Within r²SCAN+rVV10, the reaction HfCl4 → HfCl3* + Cl* at a full inhibitor layer of isopropanol (bound by iPrOH → C3H7O* + ½ H2; 4.0 per nm²) on bare W(110) (1.48 nm² cell) (remark: the inhibitors move aside, over an unknown barrier) is found to have a Bader charge on the reacting W atom in the transition state of 0.33 e, a Bader charge on the reacting Hf atom in the transition state of 1.83 e and a Bader charge on the reacting Cl atom in the transition state of -0.68 e.